Calculated properties

| Crystal | Case | Method | Remark | Intensity-weighted mean harmonic frequency [1/cm] | Anharmonic frequency (Morse estimate) [1/cm] | Harmonic wavenumber after deuteration (H → D) [1/cm] |
|---|---|---|---|---|---|---|
| hydroxylated (101) face of α-cristobalite SiO2 with 4.9 OH nm⁻² present as single silanols | band of the antisymmetric C-H stretch of CH3 bonded to Si (6 modes per cell) at the reacting site before the step O-SiMe3* + WF6 → O-WF5* + SiMe3F (earlier: SiMe3(NMe2) binds at O-H and loses NMe2 as HNMe2), 1.6 nm² surface cell | r²SCAN+rVV10 | such values missed their lab check in r2SCAN+rVV10 | 3094 | 2968 | 2288 |